Computed values

Q: What does r2SCAN+rVV10 give for a single Ta adatom on Al(111) under 1.5% of biaxial compression?
A: The d_TS(ad–Al), shortest, lowest-barrier hop is 2.41 Å, the height above the topmost atom of the clean surface at the saddle point of the lowest-barrier hop is 1.64 Å and the abs(m_s) of the adatom from Hirshfeld partitioning, saddle point of the lowest-barrier hop is 0.97 Bohr magnetons.